Computed values

BEEF-vdW on rescaled rev-vdW-DF2 geometries run on In substituted for one N atom 4.3 Å below the TiN(100) surface (remark: the same calculation in rev-vdW-DF2 missed its lab check on pure metals; run without spin, though it may be magnetic) finished: substitution energy (In taken from gaseous InH3 minus 3/2 H2, N returned to gaseous NH3 minus 3/2 H2) = 8.53 eV